{"compound": "amorphous InGaZnO_x (In/Ga/Zn molar ratio 4/1/1)", "system": "O atom (of those within 4 Å) whose 1s level changes most at an O vacancy (charge +2)", "method": "HSE06 ΔSCF on r2SCAN geometries", "remark": "not checked against measurements; a learned potential made the glass; without the cell's charged background, about 0.2 eV higher per unit of positive charge; some sites include a lasting rearrangement of the glass", "average O 1s binding energy shift of 31 sites with respect to the O average in the defect-free film [eV]": 0.37, "O 1s binding energy minus its mean over O atoms in the defect-free film, lowest of 31 sites [eV]": -0.76, "Eb(O 1s, highest of 31 sites) − Eb(O 1s, defect-free film mean) [eV]": 1.10, "O 1s XPS binding energy shift from the oxygen average of the defect-free film, mean of the 5 sites coordinated to 2 In and 1 Ga [eV]": 0.51, "O 1s XPS binding-energy shift from the element's average in the defect-free film (mean over the 4 sites with a bonding environment of 2 In, 1 Ga and 1 Zn) [eV]": 0.73, "mean shift in O 1s core-electron binding energy (ΔCEBE) across the 5 sites whose first coordination shell is 3 In, measured from the O average in the defect-free film [eV]": 0.10}
{"compound": "a-GaZnO (Ga:Zn = 1:1)", "system": "Ga atom (bonded to 4 O; 1.83 Å from the defect) at an O vacancy (charge +2; the missing O was bonded to 3 Ga; nearest metals Ga at 1.8 Å, Ga at 2.2 Å, Ga at 2.5 Å, Zn at 2.9 Å and Zn at 3.8 Å)", "method": "LAK on r2SCAN geometries", "remark": "such values missed their lab check; a learned potential made the glass; includes a lasting rearrangement of the glass", "⁷¹Ga quadrupole coupling constant (C_Q) [MHz]": -14.9}
{"compound": "monoclinic hafnium(IV) oxide", "system": "lutetium dopant on a hafnium site paired with a niobium dopant on a hafnium site (Lu_{Hf}–Nb_{Hf}), charge -1, spin 1/2, about C1 symmetry, nucleus: Nb with 7 O at 2.00 to 2.27 Å, part of the defect and with the most spin", "method": "PBEsol on HSE06 geometries", "remark": "not checked against measurements; the sign means little, as η is near 1", "⁹³Nb NQCC [MHz]": -105}
{"compound": "gas-phase dissociative ionization e⁻ + YCl2(OiPr) → YCl2⁺ + OiPr + 2 e⁻", "method": "CCSD(T)//ωB97X-D3(BJ)", "remark": "not checked against measurements", "minimum energy thermochemically required for the reaction at 0 K [eV]": 11.90}
{"compound": "*Al(CH2CHCH2)Cl2 → *Al(CH2CHCH2)Cl + *Cl on NiAl(100) (Al-terminated)", "method": "optB88-vdW//rev-vdW-DF2", "remark": "this method puts whole depositions too far uphill", "reaction energy for separately adsorbed reactants and products [eV]": -0.14}
{"compound": "rutile SnO2", "space_group": "P42/mnm", "system": "Sb on Sn's site next to a vacancy of Sn, charge -2, spin 1/2, about C1 symmetry, nucleus: Sn with 6 O at 1.93 to 2.12 Å, 2.09 Å from the atom with the most spin", "method": "DD-PBE0 on HSE06 geometries", "remark": "not fully relaxed; the isotropic part lacks core polarization", "Fermi contact term of the ¹¹⁹Sn hyperfine interaction [MHz]": 155, "anisotropic part (A∥ − a)/2 of the ¹¹⁹Sn hyperfine interaction [MHz]": 6.15}
{"compound": "the gas-phase abstraction Rh(EtCp)(CO)2 + OH → Rh(cyclo[C(CH2CH2)CHCHCHCH])(CO)2 + H2O", "method": "ωB97X-D3(BJ)", "298 K reaction entropy at 1 bar [J/(mol K)]": 14.9, "ZPE correction to ΔH_rxn [kJ mol⁻¹]": -6.5}
{"compound": "H/Ge(001)-(2×1), H-covered everywhere but the reaction site", "system": "reaction Ge2H6(g) → GeH3* + GeH3* (dissociative adsorption; GeH3 goes to the Ge atom and GeH3 to the Sn atom) at neighbouring atoms of two dimers in one row (bare Ge and bare Sn), 2.56 nm² slab cell", "method": "r2SCAN+rVV10", "zero-point vibrational energy (ZPVE) correction to the barrier height, measured from the adsorbed state [eV]": 0.00, "zero-point energy correction to the transition-state energy relative to the separated reactants [eV]": 0.00, "ΔE_ZPE of adsorption, prior to reaction [eV]": 0.01, "ZPE(product) − ZPE(separated reactants) [eV]": 0.03}
{"compound": "gas-phase H2O activation by Mo(C6H6)(CO)2 through oxidative addition to yield MoH(C6H6)(OH)(CO)2", "method": "ωB97X-D3(BJ)", "remark": "the path may end in a higher isomer of the product", "298 K reaction entropy at 1 bar [J/(mol K)]": -144.1, "ZPE correction to ΔH_rxn [kJ mol⁻¹]": 1.1}
{"compound": "gas-phase silylation reaction CoCl2 + SiH2Cl2 → Co(SiHCl2)Cl + HCl", "method": "PW6B95-D3(BJ)//ωB97X-D3(BJ)", "remark": "not checked against measurements; a ground state's spin is unsure; an atom bridges the metal and another atom in the product", "enthalpy of reaction at 298 K [kJ mol⁻¹]": 131.5}
{"compound": "the reactant complex of the gas-phase abstraction Ti(N(CH3)2)2Cl2 + NH2 → Ti(CH3NCH2)(N(CH3)2)Cl2 + NH3", "system": "doublet", "method": "PW6B95-D3(BJ)//ωB97X-D3(BJ)", "remark": "not checked against measurements", "enthalpy change from the free reactants at 298 K [kJ mol⁻¹]": -47.8}
{"compound": "thulium-doped tetragonal HfO2 (space group P42/nmc) with Tm on 6.25% of its cation sites and compensating vacancies on 1.56% of its O sites", "system": "no applied stress, one SQS realization with cell contents Hf30Tm2O63", "method": "DFT (LDA)", "remark": "the same calculation in r2SCAN+rVV10 missed its lab check; linear only in small fields; functionals disagree widely", "one third of the trace of the static dielectric tensor at fixed strain": 42.4, "lowest principal static dielectric constant at constant strain": 21.2, "intermediate principal clamped static permittivity ε^S": 50.3, "ε_max^S (static, largest principal value)": 55.6}
{"compound": "zirconium(IV) silicate", "space_group": "I41/amd", "system": "lanthanum dopant on a zirconium site paired with hydrogen in an interstitial position (La_{Zr}–H_{i}), charge 0, C1 symmetry, local vibrational mode: the 3rd highest of 4, mostly of atoms other than the defect's H, in a phonon gap", "method": "DFT (r2SCAN)", "remark": "its lab check passed, but had no case like this", "harmonic vibrational frequency [cm-1]": 770, "harmonic frequency calculated in the 96-atom host supercell with one k-point [cm-1]": 790, "harmonic LVM frequency ω after D-for-H substitution at the defect [cm-1]": 755}
{"compound": "α-quartz GeO2", "space_group": "P3121", "system": "Al on Ge's site next to N on O's site, charge +1, spin 1/2, about C1 symmetry, nucleus: Al with 3 O at 1.68 to 1.89 Å and 1 N at 1.94 Å, part of the defect, 1.94 Å from the atom with the most spin", "method": "r2SCAN on HSE06 geometries", "remark": "the isotropic part lacks core polarization", "isotropic component of the aluminum-27 hyperfine interaction [MHz]": -21.2, "²⁷Al dipolar hyperfine coupling b (A∥ = a_iso + 2b) [MHz]": 1.59}
{"compound": "cubic scandium sesquioxide", "space_group": "Ia-3", "system": "zirconium dopant on a scandium site paired with a scandium vacancy (Zr_{Sc}–V_{Sc}), most favourable atomic arrangement for each defect charge", "method": "hybrid DFT (HSE06)", "remark": "not checked against measurements", "minimum eigenvalue of the elastic dipole tensor P(q = -2), electron chemical potential at the VBM (positive for a defect that expands the host) [eV]": 7.5, "intermediate principal value of the elastic dipole tensor (positive = expansive) for charge state -2, Fermi level at the VBM [eV]": 8.4, "P_max(q = -2, EF = E_VBM), largest eigenvalue of the elastic dipole tensor (positive = expansion) [eV]": 15.8}
{"compound": "a-InGaO (In:Ga = 3:1)", "system": "12 O atoms (those within 4 Å of the defect) at an O vacancy (charge +2; the missing O was bonded to 3 In and 1 Ga; nearest metals In at 2.1 Å, In at 2.2 Å, In at 2.6 Å, Ga at 2.6 Å and In at 3.6 Å)", "method": "DFT (r2SCAN)", "remark": "not checked against measurements; a learned potential made the glass; without the cell's charged background, about 0.2 eV higher per unit of positive charge", "average initial-state O 1s BE shift vs. the same atoms in the defect-free cell [eV]": 0.18}
{"compound": "amorphous InGaZnO_x (In/Ga/Zn molar ratio 1/3/2)", "system": "Ga atom (bonded to 4 O; 3.56 Å from the defect) at an O vacancy with one H 2.1 Å away (charge -1; as H on metal; the missing O was bonded to 1 In, 1 Ga and 1 Zn; the metals nearest to the vacant site are Zn at 1.5 Å, Ga at 1.6 Å, In at 2.4 Å, Ga at 3.1 Å and Zn at 3.3 Å)", "method": "HSE06 on r2SCAN geometries", "remark": "such values missed their lab check; a learned potential made the glass; the structure isn't a minimum in HSE06; metals trap two of the electrons, and in HSE06 such forms are almost never as stable as charge +1", "⁷¹Ga quadrupole coupling constant (C_Q) [MHz]": -8.6}
{"compound": "a-InGaZnO4", "system": "Ga atom (bonded to 4 O; 3.28 Å from the defect) at an O vacancy with one H 3.4 Å away (charge -1; as H on metal; the missing O was bonded to 3 In and 1 Ga; the metals nearest to the vacant site are Ga at 1.5 Å, Zn at 1.9 Å, Ga at 2.2 Å, Zn at 3.2 Å and Ga at 3.3 Å)", "method": "HSE06 on r2SCAN geometries", "remark": "such values missed their lab check; a learned potential made the glass; metals trap two of the electrons, and in HSE06 such forms are almost never as stable as charge +1", "⁷¹Ga quadrupole coupling constant (C_Q) [MHz]": 11.9}
{"compound": "nitrided SiO2 on the 4H-SiC{0001} faces", "system": "Si atom (bonded to 4 O at 1.57 to 1.79 Å; 2.8 Å from the defect's centre; 5.0 Å into the amorphous SiO2 from the interface at the C face (000-1) of 4H-SiC) at an O vacancy (charge +2; 2.3 Å into the amorphous SiO2 from the interface at the C face (000-1) of 4H-SiC) in a stack", "method": "r2SCAN ΔSCF on HSE06 geometries", "remark": "atoms' shifts narrowly missed their lab check; one small model of the interface; the frozen core made Si's shifts 12% too large in test molecules; not converged with the cell's size", "Si 2p CLS vs. the same atom with the defect absent [eV]": 1.99}
{"compound": "Al8SbAs7", "space_group": "F-43m", "system": "sodium in an interstitial position (Na_{i}), ordered phase of the alloy, optimal growth conditions for incorporation, Na chemical potential -0.66 eV relative to its elemental reference", "method": "r2SCAN with HSE06 band edges + a hydrogenic model with r2SCAN's band mass", "remark": "a lower state may be missing; not checked against measurements", "formation energy E_f of the defect with charge 0 for a Fermi level at the top of the valence band [eV]": 1.99}
{"compound": "α-quartz SiO2(0001) surface with 9.7 F atoms/nm²", "system": "etch step (*O)SiF3 + H(g) → *O• + SiHF3(g) (H• breaking the last Si-O back bond, from the Si side; once the site has reacted with 1 HF), periodic slab with a lateral area of 1.44 nm²", "method": "r2SCAN+rVV10", "Si-H distance at the transition state (a bond that the reaction forms) [Å]": 1.51, "scissile Si–O bond length in the transition structure [Å]": 1.86, "transition-state imaginary frequency ν‡ (lower limit) [cm-1]": 452}
{"compound": "GaEt3 adsorbed on Si(110), with one H on each top Si atom", "system": "non-dissociative adsorption, θ = 0.80 nm⁻²", "method": "HSE06-D3//r2SCAN+rVV10", "remark": "not checked against measurements", "adsorption energy, defined as E(adsorbate/surface) − E(surface) − E(free adsorbate) [eV]": -0.71}
{"compound": "bare InP(110)", "system": "band of the antisymmetric Mo-O stretch of O bonded to In and Mo (one mode per cell) at the reacting site after the step MoO2Cl2 → MoO2Cl* + Cl*, lateral cell size 1.5 nm²", "method": "r2SCAN+rVV10", "remark": "not checked against measurements; the product may have lower forms", "infrared intensity per cell for polarization perpendicular to the surface [km/mol]": 0.0}
{"compound": "three-layer MoS2/WS2/WS2 vdW heterostack with MoS2 at the bottom and stacking order AbA-BaB-AbA", "system": "stacking listed bottom to top, anions in uppercase, layers strained to a common in-plane lattice constant", "method": "rev-vdW-DF2", "remark": "not checked against measurements; this method probably binds layers somewhat too strongly", "Eb per interface [meV Å⁻²]": 22.74}